{"compound": "NaAg₄Cl₅", "space_group": "I4/mmm", "method": "DFT-r2SCAN", "conduction-band effective mass [m0]": 0.31}
{"compound": "RbPdCuF5", "space_group": "Imma", "system": "neutral Pd-on-Cu antisite, 32-atom cell", "method": "DFT-PBEsol", "mean density of states in a window of roughly ±0.4 eV centred on E_F [states/eV per atom]": 0.342, "spin polarization near the Fermi level [%]": -50.31, "total magnetic moment per cell [Bohr magnetons]": 0.431, "largest local magnetic moment (spin contribution) [Bohr magnetons]": 1.126}
{"compound": "Cs₄BeP₂", "space_group": "R-3m", "system": "(11-20) surface, 9.0 Å film", "method": "DFT-PBEsol", "E_vac − E_CBM [eV]": 1.84}
{"compound": "ZrRh3Ge2", "space_group": "P63/mmc", "system": "(10-10) surface, 7.3 Å film", "method": "r2SCAN+SOC", "workfunction [eV]": 4.69}
{"compound": "TiTaC", "space_group": "R3m", "method": "r2SCAN+rVV10", "mean density of states in a window of roughly ±0.4 eV centred on E_F [states/eV per atom]": 0.591}
{"compound": "In₂Te", "space_group": "Cmcm", "system": "(010) surface, 19.4 Å film", "method": "DFT-HSE06", "remark": "doubtful", "workfunction [eV]": 4.48}
{"compound": "RaBe₂P₂", "space_group": "I4/mmm", "method": "DFT-PBEsol", "V/N [Å3/atom]": 18.2}
{"compound": "ε-dititanium nitride", "space_group": "P4₂/mnm", "system": "(110) surface, 6.9 Å film", "method": "BEEF-vdW", "workfunction [eV]": 3.71}
{"compound": "K3Cl2I", "space_group": "P-3m1", "method": "MACE-MPA-0+D3(BJ) (machine-learned potential)", "lowest zone-center optical phonon frequency (negative if imaginary) [1/cm]": 56.10}
{"compound": "monoclinic indium germanate", "method": "HISS", "computed largest energy gap near the Fermi level [eV]": 5.122, "computed HOMO-LUMO gap [eV]": 5.122, "lab value": "band gap = 4.43 eV"}
{"compound": "Re3S3Se2Te", "space_group": "Cm", "method": "rev-vdW-DF2", "mean density of states in a window of roughly ±0.4 eV centred on E_F [states/eV per atom]": 0.425}
{"compound": "In₄Al₄P₃As₅", "space_group": "Cm", "system": "neutral point defect As_P (next to 3 Al and 1 In), 32-atom cell", "method": "DFT-HSE06", "average outward displacement of the defect's nearest neighbors [Å]": 0.060, "maximum host-atom displacement Δr_max [Å]": 0.067}